According to HSE06 on r²SCAN+rVV10 geometries, α-PbO2-type TiO2 with 1 P for Ti and 1 N for O in 16 formula units (lowest arrangement found, stress-free) (remark: the same calculation in r2SCAN+rVV10 missed its lab check; the rutile cell is partly reconstructed; the rutile cell can't hold a distortion that may lower it; these methods wrongly put other TiO2 phases below rutile; the α-PbO2-type cell's phonons weren't tested) has an E − E_rutile of 32.9 meV per formula unit.
At the HSE06 on r²SCAN+rVV10 geometries level, α-PbO2-type TiO2 with 1 La for Ti and 1 Sb for Ti in 16 formula units (lowest arrangement found, stress-free) (remark: the same calculation in r2SCAN+rVV10 missed its lab check; the rutile cell is partly reconstructed; the rutile cell can't hold a distortion that may lower it; the α-PbO2-type cell is partly reconstructed; these methods wrongly put other TiO2 phases below rutile; the α-PbO2-type cell's phonons weren't tested) shows an E − E_rutile of -43.8 meV per formula unit.